Simulation summary

| crystal | space group | system | method | remark | result |
|---|---|---|---|---|---|
| beta-silicon nitride | P6$_{3}$/m | $\mathrm{Mg_{Si}}$ defect, charge 0, spin 1, about Cs symmetry, nucleus: N with 3 Si at 1.72 to 1.74 Å, 5.58 Å from the atom with the most spin, mean of 2 alike | HSE06 | - | ¹⁴N isotropic hyperfine coupling constant 1.37 MHz; nitrogen-14 anisotropic hyperfine parameter (A∥ − a)/2 0.92 MHz; quadrupolar coupling constant C$_{Q}$ for nitrogen-14 -2.18 MHz; quadrupolar asymmetry parameter η$_{Q}$ 0.16; Voronoi atomic spin population ρ 0.030 electrons; spin-up minus spin-down s occupation in the atom's PAW sphere 0.001 electrons |
| wurtzite AlN | P63mc | O on N's site next to a vacancy of Al, charge 0, spin 1, about Cs symmetry, nucleus: N with 3 Al at 1.82 to 1.83 Å, 3.36 Å from the atom with the most spin | r2SCAN on HSE06 geometries | in a test radical the isotropic part was over 25% off the all-electron value | ¹⁴N isotropic hyperfine coupling constant 14.1 MHz; nitrogen-14 anisotropic hyperfine parameter (A∥ − a)/2 7.02 MHz |
| wurtzite GaN | P63mc | F on N's site, charge +1, spin 1/2, about Cs symmetry, nucleus: N with 4 Ga at 1.90 to 1.98 Å, 3.29 Å from the atom with the most spin | PBEsol on HSE06 geometries | this charge is never the stable one | ¹⁴N isotropic hyperfine coupling constant 6.38 MHz; nitrogen-14 anisotropic hyperfine parameter (A∥ − a)/2 0.59 MHz; quadrupolar coupling constant C$_{Q}$ for nitrogen-14 0.43 MHz; Voronoi atomic spin population ρ 0.016 electrons |
| h-boron nitride | P6$_{3}$/mmc | $\mathrm{H_{i}}$ defect, at the measured lattice, charge 0, spin 1/2, about C3v symmetry, nucleus: N with 3 B at 1.45 Å, 3.26 Å from the atom with the most spin, mean of 3 alike | DD-PBE0 on HSE06 geometries | this charge is never the stable one | ¹⁴N isotropic hyperfine coupling constant 0.46 MHz; nitrogen-14 anisotropic hyperfine parameter (A∥ − a)/2 0.63 MHz; quadrupolar coupling constant C$_{Q}$ for nitrogen-14 -0.08 MHz; Voronoi atomic spin population ρ 0.012 electrons |
| alpha-quartz SiO2 | P3221 | Ge on Si's site next to N on O's site, charge 0, spin 1/2, about C1 symmetry, nucleus: N with 1 Si at 1.71 Å and 1 Ge at 1.80 Å, part of the defect and with the most spin | r2SCAN on HSE06 geometries | in a test radical the isotropic part was over 25% off the all-electron value | ¹⁴N isotropic hyperfine coupling constant 51.3 MHz; nitrogen-14 anisotropic hyperfine parameter (A∥ − a)/2 40.8 MHz |
| sinoite (disilicon dinitride oxide) | - | ($\mathrm{V_{N}}$–$\mathrm{Al_{Si}}$) defect complex, charge +1, spin 1/2, about C1 symmetry, nucleus: N with 3 Si at 1.69 to 1.75 Å, 3.23 Å from the atom with the most spin | HSE06 | this charge is never the stable one; not fully relaxed | ¹⁴N isotropic hyperfine coupling constant 10.9 MHz; nitrogen-14 anisotropic hyperfine parameter (A∥ − a)/2 4.76 MHz; quadrupolar coupling constant C$_{Q}$ for nitrogen-14 -1.80 MHz; quadrupolar asymmetry parameter η$_{Q}$ 0.31; Voronoi atomic spin population ρ 0.086 electrons; spin-up minus spin-down s occupation in the atom's PAW sphere 0.005 electrons |
| corundum (aluminum oxide) | - | ($\mathrm{N_{O}}$–$\mathrm{N_{O}}$) defect complex, charge +1, spin 1/2, about C1 symmetry, nucleus: N with 1 N at 1.42 Å and 3 Al at 1.86 to 2.01 Å, part of the defect, 1.42 Å from the atom with the most spin | HSE06 | - | ¹⁴N isotropic hyperfine coupling constant 4.32 MHz; nitrogen-14 anisotropic hyperfine parameter (A∥ − a)/2 14.2 MHz; Voronoi atomic spin population ρ 0.253 electrons; spin-up minus spin-down s occupation in the atom's PAW sphere 0.005 electrons; l = 1 component of the spin population in the atom's PAW sphere 0.167 electrons |
| anatase (titanium dioxide) | - | $\mathrm{N_{O}}$ defect, charge +2, spin 1/2, about Cs symmetry, nucleus: N with 1 O at 1.37 Å and 3 Ti at 1.97 to 2.69 Å, part of the defect and with the most spin | HSE06 | this charge is never the stable one | ¹⁴N isotropic hyperfine coupling constant 29.2 MHz; nitrogen-14 anisotropic hyperfine parameter (A∥ − a)/2 37.7 MHz; Voronoi atomic spin population ρ 0.718 electrons; spin-up minus spin-down s occupation in the atom's PAW sphere 0.019 electrons; l = 1 component of the spin population in the atom's PAW sphere 0.486 electrons |